DFT results

- Pb2P2O7 in P21/c: GGA-PBEsol calculated Eg^dir 3.845 eV
- InAlPAs in Cc, No. 9: B3PW91 calculated Eg^dir 2.469 eV
- ordered MoSe₀.₅Te₁.₅ in P3m1, No. 156, -0.75% biaxial strain in the (0001) plane: HSE06@PBE calculated Eg^dir 1.522 eV
- beta-quartz GeO2 in P6222, at 4 GPa: HSE06@PBE calculated Eg^dir 5.446 eV; vs observed: GeO2 (rutile, P42/mnm) at ambient pressure: band gap = 4.6 eV